Simulation summary

According to r2SCAN+rVV10, an individual rhodium atom adsorbed on Si(111) whose outermost atoms are each terminated by one fluorine atom (remark: the saddle lies beneath the surface; may depend on the cell and k-mesh; an idealized termination) has a zTS − z_top(clean) for the lowest-barrier hop of -3.57 angstrom and an absolute Hirshfeld spin moment of the adatom at the saddle point of the easiest hop of 0.00 Bohr magnetons.